Simulation summary

SrRh2As2 (space group I4/mmm), +3.6% uniaxial strain along [001], other dimensions held | AM05 | density of states within about 0.2 eV of the Fermi energy: 0.597 states/eV per atom | E$_{strain}$: 6.248 meV per atom | uniaxial stress (tension positive): 2.905 GPa
Sn$_2$Si$_2$Ge$_3$C (space group Cmm2) | PBEsol+D3 | V/N: 21.0 Å^3/atom
ordered Hg$_{0.5}$Mg$_{0.5}$C$_2$N$_2$S$_2$ (space group I$\bar{4}$) | r2SCAN+SOC | electron effective mass: 2.06 mₑ
CsLiCdSe2 (space group I-4m2), on the lattice of CsLiCdS2 | DFT (PBEsol) | calculated direct gap E$_g$,dir: 1.871 eV
La$_2$PtCuC (space group P4/mmm) | SevenNet-0 (machine-learned potential) | lowest optical phonon frequency at Γ (imaginary shown as negative): -111.8 cm^-1
MgGeP$_2$O$_8$ (space group C2/m) | r2SCAN-L | V/N: 10.4 Å^3/atom
CuHf$_2$As$_3$ (space group P$\bar{4}$m2) | PET-OMat-S (machine-learned potential) | V/N: 18.3 Å^3/atom
B$_5$P$_2$AsSb$_2$ (space group R3m) | DFT (PBEsol) (remark: without LO-TO splitting) | top zone-centre optical mode: 781 cm^-1
AuPd2In (space group I4/mmm) | PET-OMAD-S (machine-learned potential) | arithmetic mean of the Voigt and Reuss shear moduli: 44.33 GPa | Hill Young's modulus E$_H$: 121.5 GPa | elastic tensor component C$_{11}$: 204.9 GPa | elastic tensor component C$_{12}$: 114.6 GPa | elastic tensor component C$_{13}$: 144.6 GPa | elastic tensor component C$_{33}$: 183.8 GPa
Sn$_4$S$_3$O$_3$ (space group Cm) | r2SCAN+rVV10 (remark: doubtful: the cell and its end members may not have kept one structure) | mixing enthalpy with respect to C2/m Sn$_2$O$_3$ and C2/m Sn$_2$S$_3$: 89.13 meV per atom
AlNbO4 (space group Cmmm) | QSGW | calculated bandgap: 4.16 eV
VNi$_5$ (space group Cmmm) | HSE06 hybrid DFT | density of states within about 0.2 eV of the Fermi energy: 0.549 states/eV per atom
RbAsF$_4$ (space group C2) | r2SCAN meta-GGA | V/N: 18.6 Å^3/atom
Zr3SeS2 (space group R32) | DFT (PBEsol) | incompressibility: 145 GPa
Be$_2$ZnAs$_2$ (space group P3m1) | DFT-LDA | density of states within about 0.2 eV of the Fermi energy: 0.155 states/eV per atom
BaLaSc$_2$O$_6$ (space group Fm$\bar{3}$m) | DFT (PBEsol) (remark: without LO-TO splitting) | top zone-centre optical mode: 756 cm^-1
Ta$_6$W$_4$CuRh (space group I4/mmm) | r2SCAN meta-GGA | density of states within about 0.4 eV of the Fermi energy: 0.695 states/eV per atom | Γ-point frequency of the computational cell's topmost phonon branch: 206.7 cm^-1 | mixing enthalpy with respect to P4/mmm Ta$_3$W$_2$Cu and P4/mmm Ta$_3$W$_2$Rh: 4.646 meV per atom
CaRhN (space group P4/mmm) | rev-vdW-DF2 | V/N: 16.0 Å^3/atom
CaLa$_2$AgAl$_3$Ge$_2$ (space group Amm2) | r2SCAN meta-GGA | V/N: 22.7 Å^3/atom
VMoS$_4$ (space group Pm), in the ZrMoS$_4$ lattice | LAK | density of states within about 0.2 eV of the Fermi energy: 0.444 states/eV per atom
ZrNi2P2 (space group I4/mmm), +1% biaxial strain in the (100) plane | CHGNet 0.3.0 (machine-learned potential) | lowest optical phonon frequency at Γ (imaginary shown as negative): 46.22 cm^-1
ScMn5 (space group F-43m) | PET-OMat-S (machine-learned potential) (remark: not the ground state) | polycrystalline longitudinal sound velocity: 5.344 km s⁻¹ | S-wave velocity of the polycrystalline material: 2.615 km s⁻¹ | Θ$_D$ (elastic): 373.5 K
ordered In$_{2.5}$Ga$_{0.5}$N$_2$As (space group P1) | r2SCAN meta-GGA | V/N: 18.2 Å^3/atom
Os$_3$As$_2$ (space group P$\bar{3}$m1) | optB88-vdW (remark: without LO-TO splitting) | top zone-centre optical mode: 261 cm^-1